Computed values

* α-quartz SiO2 (space group P3221), S on O's site next to a vacancy of O, charge +1, spin 1/2, about C1 symmetry, nucleus: Si with 2 O at 1.61 to 1.63 Å and 1 S at 2.10 Å, with the most spin: PBEsol on HSE06 geometries (remark: this charge is never the stable one) spin density integrated over the atom's Voronoi cell 0.635 electrons